Calculated properties

Ag3AsS3 in R3c (face: (1 1 0), atoms: as cut) was studied in a search for surface states (r2SCAN+rVV10), where its calculated part of the energy gap E_g taken up by surface states equals 0.84 eV, its calculated extent of occupied surface states into the band gap equals 0.00 eV and its calculated extension of empty surface states into the gap from the conduction band edge equals 0.84 eV.
wittichenite (BiCu3S3) was studied in a search for surface states (r2SCAN+rVV10), where its calculated part of the energy gap E_g taken up by surface states equals 0.00 eV, its calculated extent of occupied surface states into the band gap equals 0.00 eV and its calculated extension of empty surface states into the gap from the conduction band edge equals 0.00 eV.
Within a search for surface states (r2SCAN+rVV10), LiHg2InTe4 in I-42m is found to have a calculated part of the energy gap E_g taken up by surface states of 0.00 eV, a calculated extent of occupied surface states into the band gap of 0.00 eV and a calculated extension of empty surface states into the gap from the conduction band edge of 0.00 eV.
Within a search for surface states (r2SCAN), Ba2Mg4Bi3Sb in P3m1 is found to have a calculated part of the energy gap E_g taken up by surface states of 0.00 eV, a calculated extent of occupied surface states into the band gap of 0.00 eV and a calculated extension of empty surface states into the gap from the conduction band edge of 0.00 eV.